Calculated properties

an unsaturated Ge bond with Ge_2Si back-bonds near the SiO2/Si0.25Ge0.75(001) interface, Si0.25Ge0.75 being strain-free (0.5 Å into the Si0.25Ge0.75 from interface 2, total charge 0, reaction: Ge• + HCl → Ge-Cl + H) was studied in r2SCAN meta-GGA (remark: one path at one site in one model; the released atom ends up bonded, not free; the reactants have a lower arrangement; not checked against measurements), where its energy of the initial state relative to the neutral dangling bond alone and HCl in the gas equals 0.59 eV. The removal of one surface atom as PdO(g) on initially clean Pd(111) after adsorption of 5.1 O atoms per nm² (0.79 nm² slab cell) was studied in rev-vdW-DF2//r²SCAN+rVV10 (remark: not checked against measurements; a rebuilt layer, which a real surface needn't reach; an upper bound; its electronic state is in doubt; r2SCAN+rVV10's magnetism here may be an artefact), where its removal energy (at the easiest site found, with any ligands taken from the surface) equals 5.62 eV. Sn on In's site in InAl3As4 [P-43m] (an ordered alloy) was studied in r²SCAN with HSE06 band edges (remark: this method missed its lab check on levels), where its zero phonon line (hole capture at charge 0) equals 1.97 eV, its relaxation energy (hole capture at charge 0) equals 0.14 eV, its mean phonon energy (hole capture at charge 0) equals 29 meV, its lower bound on the Huang Rhys factor (hole capture at charge 0) equals 4.7, its classical barrier to nonradiative capture (hole capture at charge 0) equals 6.20 eV and its emission width at 300 K (hole capture at charge 0) equals 0.21 eV. Within r²SCAN+rVV10, one Kr atom in amorphous GeS2 network (energetically preferred site in one glass model, centered 3.7 Å from the nearest atom of the unperturbed network, closest approach Kr–S at 3.71 Å, guest at rest) (remark: a learned potential made the glass) is found to have a Bader charge of Kr of 0.00 e, a largest displacement of an atom of the glass of 0.02 Å and a strain energy of the glass of 0.00 eV. adsorbed CF2 on Si(111):F with every surface Si site bearing one F (coverage 0.87 per nm², reacted: CF3 (with F from the surface, on Si)) was studied in rev-vdW-DF2//r²SCAN+rVV10 (remark: not checked against measurements; an idealized termination; other products may be lower), where its reactive adsorption energy from the gas (negative if exothermic) equals -1.25 eV. An N atom (in C6H18N3Sn; bonded to 2 C and Sn; accepting an H bond from O) of the adsorbed product of the step O-H* + Sn(NMe2)4 → O-Sn(NMe2)3* + HNMe2 on hydroxylated wurtzite ZnO(10-10), with 3.0 terminal OH, 3.0 bridging OH and 3.0 H2O per nm² (coverage 0.75 per nm²) was studied in PBEsol ΔSCF on r²SCAN+rVV10 geometries (remark: its lab check passed, but had no case like this; the product may have lower forms), where its core-level N 1s binding energy (from the vacuum level of the adsorbate-free surface, calibrated to one measured line) equals 403.09 eV. Within harmonic transition-state theory on r²SCAN+rVV10//rev-vdW-DF2, the reaction Al(EtCp)Cl* → AlCl* + (EtCp)* on Al-terminated Ni2Al3(10-11) (remark: the same calculation in rev-vdW-DF2 missed its lab check on barriers; DFT didn't follow the whole path) is found to have a log10 of the forward rate constant in s⁻¹ (200 °C) of 6.8, a log10 of the forward rate constant in s⁻¹ (300 °C) of 8.0, a log10 of the forward rate constant in s⁻¹ (400 °C) of 8.9 and a log10 of the backward rate constant in s⁻¹ (300 °C, per site at unit coverages) of 2.2. the protolytic equilibrium [Mg(C2O4)(H2O)4] ⇌ [Mg(C2O4)(OH)(H2O)3]⁻ + H⁺ in aqueous medium (ligand, in any protonation state: oxalate) was studied in r²SCAN-D4/SMD//B3LYP-D4 with 12 explicit outer waters (remark: the same calculation in ωB97M-V/SMD missed its lab check; the method's mean absolute error on like measurements is 2.6 log units), where its pKa at 25 °C equals 9.9. the loss of one I atom from adsorbed SiICH2CHCH2 to the Co/Si-terminated CoSi2(110) surface, leaving SiCH2CHCH2* and I* was studied in rev-vdW-DF2, where its Si-I distance in the transition state (breaking bond) equals 3.62 Å, its magnitude of the transition state's imaginary frequency (rigid slab) equals 31 cm-1, its net Bader charge on the adsorbate in the transition state equals -1.19 e and its zero-point correction to the forward barrier equals -0.02 eV. Within r²SCAN+rVV10, SiMe4 adsorbed on fluorinated rutile SnO2(110), with 4.7 terminal F and 4.7 bridging F per nm² (non-dissociative adsorption, θ = 0.78 nm⁻²) (remark: not checked against measurements; the gap nearly closes, so it's sensitive to the cell and method; depends on the slab's thickness; at best metastable, as a reacted form is lower in r2SCAN+rVV10) is found to have an adsorption energy (negative if bound) of -0.51 eV. the reaction AlCpCl2* → AlCl2* + (Cp)* on Al-terminated NiAl(100) was studied in r²SCAN+rVV10//rev-vdW-DF2 (remark: this method puts whole depositions too far uphill; an adsorbate's ring lies on the surface, and has nearly left its metal), where its reaction energy (each species adsorbed separately) equals -0.50 eV. the bimolecular gas-phase exchange HfF4 + Ga(CH3)3 → Hf(CH3)F3 + Ga(CH3)2F was studied in ωB97M-V//ωB97X-D3(BJ) (remark: not checked against measurements), where its reaction enthalpy at 298 K equals 81.5 kJ/mol, its Gibbs energy of reaction at 100 °C and 1 bar equals 72.8 kJ/mol, its Gibbs energy of reaction at 200 °C and 1 bar equals 70.3 kJ/mol, its Gibbs energy of reaction at 300 °C and 1 bar equals 67.7 kJ/mol and its Gibbs energy of reaction at 400 °C and 1 bar equals 65.1 kJ/mol. An In atom (bonded to 5 O; 3.78 Å from the defect) at interstitial H (charge +1; as a hydroxyl; nearest metals Zn at 2.3 Å, In at 2.4 Å, In at 2.4 Å, In at 2.6 Å and In at 3.7 Å) in amorphous In-Zn oxide (In:Zn = 5:1) was studied in HSE06 on r²SCAN geometries (remark: such values missed their lab check, which had only other elements; a learned potential made the glass; the sign means little, as η is near 1), where its quadrupole coupling C_Q of ¹¹⁵In equals 326 MHz. Within optB88-vdW//rev-vdW-DF2, the reaction Ru(CH3C(O)CC(CH3)O)(acac)* → Ru(acac)* + CH3C(O)CC(CH3)O* on Al-terminated RuAl(100) (acac: acetylacetonate) (remark: the same calculation in rev-vdW-DF2 missed its lab check) is found to have an activation barrier from the adsorbed reactant of 1.20 eV. Within a mean-field microkinetic model on optB88-vdW//rev-vdW-DF2 (worse than guessing on published processes), Cu(111) substrate under thermal ALD of Cu (Cu(hfac)(cod) dose, then Zn(C2H5)2) (doses: 10 Pa for 2 s then 100 Pa for 10 s, with 5 s purges, cod: 1,5-cyclooctadiene, hfac: hexafluoroacetylacetonate) (remark: this model missed its lab check; the precursor already loosens a ligand as it lands; the model has no sink for the precursor's carbon, so any that stays limits growth; self-limited growth, with solid C favoured) is found to have a net Cu growth per cycle (100 °C) of 8.7 atoms/nm², a net Cu growth per cycle (200 °C) of 8.9 atoms/nm², a net Cu growth per cycle (300 °C) of 8.7 atoms/nm² and a net Cu growth per cycle (400 °C) of 3.7 atoms/nm². Substitutional Hf on the Mo site in MoSi2 [I4/mmm] (chemical potentials bounded by the elemental phases or spontaneous vacancy formation, competing compounds not considered) was studied in optB86b-vdW on r²SCAN geometries (remark: not checked against measurements; may not be converged with the cell's size), where its solution energy (Mo-rich, Hf from bulk Hf) equals 0.99 eV and its solution energy (Si-rich, Hf from bulk Hf) equals -0.39 eV.